First-principles data

At the r2SCAN+rVV10 on rescaled r2SCAN geometries level, N trapped at a vacancy of Al in Ti2AlC [P63/mmc] (remark: not checked against measurements) shows a log10 of the vacancies per host atom needed to trap half of the N (100 °C) of -3.3, a log10 of the vacancies per host atom needed to trap half of the N (400 °C) of -2.4 and a log10 of the vacancies per host atom needed to trap half of the N (800 °C) of -2.0.

At the PBEsol on rescaled r2SCAN geometries level, N at a vacancy trap on the Pt sublattice of platinum dialuminide (PtAl2) [Fm-3m, no. 225] (remark: not checked against measurements; the lowest interstitial has a host atom off its site, which may take a high barrier to reach; in the undisturbed crystal it would dissolve less, bind to vacancies much more strongly and perhaps move faster) shows a log10 of the vacancies per host atom needed to trap half of the N (100 °C) of -21.8, a log10 of the vacancies per host atom needed to trap half of the N (400 °C) of -12.1 and a log10 of the vacancies per host atom needed to trap half of the N (800 °C) of -7.6.